Calculated properties

At the r2SCAN-D4//ωB97X-D3(BJ) level, TaI5 + Si2H6 → Ta(SiH3)I4 + SiH3I (silylation, gas phase) (remark: not checked against measurements) shows a ΔH_rxn at 298 K of 29.2 kJ/mol. According to PBE0-D3(BJ)//ωB97X-D3(BJ), the gas-phase reaction HfI4 + Si(OCH3)(OSiH3)3 → Hf(OSi(OSiH3)3)I3 + CH3I (second reactant: a molecular model of a methoxy group; surface modeled: silica) (remark: not checked against measurements) has a ΔH_rxn at 298 K of -72.0 kJ/mol. At the ωB97M(2)//PBE0-D3(BJ) level, the gas-phase reaction Si(NMe2)3(OtBu) → Si(NMe2)3(OH) + Me2C=CH2 (remark: not checked against measurements) shows an enthalpy of reaction at 298 K of 63.6 kJ/mol. At the ωB97M(2)//PBE0-D3(BJ) level, the gas-phase reaction Se(NEtMe)2 → Se(NHMe)(NEtMe) + C2H4 (remark: not checked against measurements) shows an enthalpy of reaction at 298 K of 84.4 kJ/mol. At the ωB97M(2)//PBE0-D3(BJ) level, the gas-phase reaction SiH3(NMe2) → SiH(NMe2) + H2 shows an enthalpy of reaction at 298 K of 147.0 kJ/mol. According to PBE0-D3(BJ)//ωB97X-D3(BJ), the ligand redistribution TiCl4(g) + SiH2Cl2(g) → TiHCl3(g) + SiHCl3(g) (remark: not checked against measurements) has a ΔH_rxn at 298 K of 80.4 kJ/mol. At the ωB97M-V//ωB97X-D3(BJ) level, the gas-phase silylation B(CH3)3 + Si2H6 → CH3B(CH3)SiH3 + SiH3CH3 (remark: not checked against measurements) shows a ΔH_rxn at 298 K of 28.4 kJ/mol, a reaction Gibbs free energy (T = 100 °C, p = 1 bar) of 25.9 kJ/mol, a reaction Gibbs free energy (T = 200 °C, p = 1 bar) of 24.9 kJ/mol, a reaction Gibbs free energy (T = 300 °C, p = 1 bar) of 23.8 kJ/mol and a reaction Gibbs free energy (T = 400 °C, p = 1 bar) of 22.7 kJ/mol. According to CCSD(T)//ωB97X-D3(BJ), WCl5 + HI → WCl4I + HCl (gas-phase protonolysis) (remark: the same calculation in ωB97M-V missed its lab check on transition metals' reaction enthalpies; strong spin-orbit coupling is left out) has a ΔH_rxn at 298 K of -11.3 kJ/mol.